DFT results

r²SCAN+rVV10 shifted to the HSE06 gap run on thallium terbium dysprosium sulfide Tl2TbDyS4 (No. 10) finished: refractive index at long wavelengths = 2.58, electronic permittivity = 6.68, refractive index at 589 nm = 2.76, birefringence at long wavelengths = 0.074, birefringence at 589 nm = 0.092, onset of direct absorption at 1 per μm = 3.23 eV